DFT results

CeCuS$_{2}$ (#14) by r2SCAN shifted to the HSE06 gap → zero-frequency electronic refractive index 2.70, electronic contribution to the dielectric constant 7.31, refractive index at a wavelength of 589 nm 3.14, double refraction at long wavelengths 0.116, Δn at 589 nm 0.388, direct absorption onset at α = 1 μm⁻¹ 2.10 eV